At the r2SCAN+rVV10 level, the Pd_V× defect (next to 4 Pd and 4 V) in V2Pd (P4/nmm, tetragonal) (24-atom host supercell) shows a density of states within about 0.4 eV of the Fermi level of 0.919 states/eV per atom.

At the DFT (PBEsol) level, the Mo_V defect in spinel Mg2VO4 (1 of 4 replaced) shows a density of states within about 0.4 eV of the Fermi level of 0.355 states/eV per atom, a spin polarisation near the Fermi level of 99.75 % and a net spin moment of the cell of 5 μB.

At the DFT-LDA level, Al substituting for Sn in Zr5Pb3Sn (P63/mcm) (1 in 4) shows a density of states within about 0.4 eV of the Fermi level of 0.648 states/eV per atom.

According to HSE06 hybrid DFT, L10 NiFe (P4/mmm, tetragonal) (remark: doubtful: it relaxed to a cell whose proportions differ from the given one's by over 8%) has a density of states within about 0.4 eV of the Fermi level of 0.296 states/eV per atom, a spin polarisation near the Fermi level of -29.56 % and a largest spin moment on one atom of 3.427 μB. As measured, Fe0.5Ni0.5 (alloy, Fm-3m) has an ordered moment of 2.54 μB (single crystal, for Fe, 300 K, disordered, neutron scattering).

According to r2SCAN meta-GGA, the V_Hf× defect in HfZrAg (P4/nmm, tetragonal) (24-atom host supercell) has a density of states within about 0.4 eV of the Fermi level of 0.849 states/eV per atom.

At the r2SCAN meta-GGA level, Sn substituting for Hf (site 2 of 2) in Hf5NbN6 (R32) (10% Sn) shows a density of states within about 0.4 eV of the Fermi level of 0.283 states/eV per atom.

At the r2SCAN meta-GGA level, a neutral Sn vacancy in Sc4Ru2GaSn (R-3m) (32-atom cell) shows a density of states within about 0.4 eV of the Fermi level of 0.498 states/eV per atom.

At the r2SCAN+SOC level, AuCu2Sn3 (R-3) shows a density of states within about 0.4 eV of the Fermi level of 0.316 states/eV per atom.

At the HSE06 hybrid DFT level, a neutral W-on-Nb antisite in TiNbWAl (F-43m) (32-atom cell) shows a density of states within about 0.4 eV of the Fermi level of 0.530 states/eV per atom.

At the r2SCAN meta-GGA level, the V_Ba× defect in Ba2Ta5O9 (P4/mmm, tetragonal) (32-atom host supercell) shows a density of states within about 0.4 eV of the Fermi level of 0.176 states/eV per atom.

According to OFR2, the V_S× defect (site 1 of 10) in Hf2Zr2NbS10 (P3m1, trigonal) (45-atom host supercell) has a density of states within about 0.4 eV of the Fermi level of 0.352 states/eV per atom.

At the GAM level, Zr substituting for Pa in Pa (I4/mmm) (1 in 32) shows a density of states within about 0.4 eV of the Fermi level of 2.743 states/eV per atom.

At the rev-vdW-DF2 level, Cd substituting for Au in BaAuSn3 (I4mm) (1 in 5) shows a density of states within about 0.4 eV of the Fermi level of 0.336 states/eV per atom.

At the BLYP level, the Au_Ir defect in Zr5Ir3 (P63/mcm, hexagonal) (16.7% Au substitution) shows a density of states within about 0.4 eV of the Fermi level of 0.962 states/eV per atom.

At the r2SCAN+D3(BJ) level, 6R-tantalum disulphide shows a density of states within about 0.4 eV of the Fermi level of 0.517 states/eV per atom.

According to r2SCAN+SOC, MgPt3 (Pm-3m) has a density of states within about 0.4 eV of the Fermi level of 0.734 states/eV per atom.